CuPt-ordered GaAlAs2 (space group R3m); DFT (r2SCAN); lowest principal piezoelectric d coefficient (E ∥ polar axis): -0.7 pC/N; highest piezoelectric coupling k² for thickness-shear vibration: 0.4 %; highest e31,f of a substrate-clamped film: 0.16 C/m²; max. harvester FoM e31,f²/ε: 0.2 GPa